First-principles data

Crystal; Space group; Functional; Computed band gap [eV]
Ba3SrSn2S8; C2; HISS; 4.18